DFT results

With r2SCAN ΔSCF, we obtain for the O atom (of those within 4 Å) whose 1s level changes most at an O vacancy holding two H (charge 0) in amorphous In-Zn mixed oxide with a molar In-to-Zn ratio of 1:1 (remark: not checked against measurements; a learned potential made the glass; some sites aren't minima in HSE06; some sites include a lasting rearrangement of the glass) an O 1s core-level shift (CLS) averaged over 7 sites and referenced to the mean O binding energy in the defect-free film of 0.01 eV, a XPS binding-energy shift of O 1s from the oxygen average in the defect-free film (lowest value among 7 sites) of -0.19 eV, an O 1s binding energy minus its mean over O atoms in the defect-free film, highest of 7 sites of 0.42 eV and a 1σ spread of the O 1s core-level binding-energy shift over 7 sites of 0.21 eV.